Simulation summary

AlCTa<sub>2</sub> MAX phase (space group P6<sub>3</sub>/mmc) by HSEsol -> electronic density of states near the Fermi level (within about 0.4 eV) 0.262 states/eV per atom
Au<sub>2</sub>BiCu<sub>2</sub>Sn<sub>3</sub> (space group P3m1) by SOGGA -> electronic density of states near the Fermi level (within about 0.4 eV) 0.416 states/eV per atom
C<sub>2</sub>N<sub>6</sub>Ti<sub>7</sub>V (space group P1), neutral Ti vacancy (site 6 of 7), 32-site supercell by PBEsol -> electronic density of states near the Fermi level (within about 0.4 eV) 0.376 states/eV per atom
In<sub>2</sub>Se<sub>6</sub>Ta<sub>3</sub> (space group C2), neutral Ta-on-Se antisite defect, 33-site supercell by PBEsol -> electronic density of states near the Fermi level (within about 0.4 eV) 0.313 states/eV per atom
N<sub>2</sub>TaY (space group Pnma), Ti substitutional on Y, 1/8 substitution by HSE06 -> electronic density of states near the Fermi level (within about 0.4 eV) 0.157 states/eV per atom
BaHg<sub>2</sub> (space group Imma) by HSE03 -> electronic density of states near the Fermi level (within about 0.4 eV) 0.668 states/eV per atom
AuBiNi (space group F-43m), Ag substitutional on Ni, 1/8 substitution by AM05 -> electronic density of states near the Fermi level (within about 0.4 eV) 0.489 states/eV per atom
CO<sub>4</sub>Ti<sub>8</sub> (space group P-4m2), neutral interstitial Ti, 26-site supercell by HISS -> electronic density of states near the Fermi level (within about 0.4 eV) 0.344 states/eV per atom